amorphous phase of In-Ga-Zn-O with 2:1:3 cation stoichiometry, In atom (with a share of the trapped electrons; neighbours O at 2.17, 2.25, 2.26 and 2.42 Å; nearest metal Zn at 2.65 Å; 3.68 Å from the defect) at an O vacancy holding one H (charge -1; as H on metal; the missing O was bonded to 3 In and 1 Zn; nearest metals In at 2.0 Å, In at 2.1 Å, Zn at 2.4 Å, Zn at 3.2 Å and Zn at 3.2 Å) / HSE06 ΔSCF on r2SCAN geometries (remark: not checked against measurements; a learned potential made the glass; it may ionize in a larger cell; metals trap two of the electrons, and in HSE06 such forms are almost never as stable as charge +1; includes a lasting rearrangement of the glass; without the cell's charged background, about 0.2 eV higher per unit of positive charge) / indium 3d core-level binding energy minus its mean value in the film without defects: -0.70 eV
amorphous In-Ga oxide (In:Ga = 2:1), In atom (with a share of the trapped electrons; neighbours O at 2.14, 2.29, 2.37 and 2.49 Å; H at 2.03 Å; nearest metal Ga at 2.77 Å; 1.65 Å from the defect) at an O vacancy holding one H (charge -1; as H on metal; the missing O was bonded to 1 In and 2 Ga; nearest metals In at 1.7 Å, Ga at 1.9 Å, Ga at 2.4 Å, In at 3.2 Å and Ga at 3.4 Å) / r2SCAN ΔSCF (remark: not checked against measurements; a learned potential made the glass; it may ionize in a larger cell; metals trap two of the electrons, and in HSE06 such forms are almost never as stable as charge +1; without the cell's charged background, about 0.2 eV higher per unit of positive charge) / indium 3d core-level binding energy minus its mean value in the film without defects: -0.30 eV